First-principles data

PBEsol+SOC run on Ru5Rh3 (space group Im-3m) finished: electronic density of states near the Fermi level (within about 0.2 eV) = 1.946 states/eV per atom, maximum local spin moment = 0.619 μ_B, largest magnitude of the atomic orbital moment μ_L = 0.034 μ_B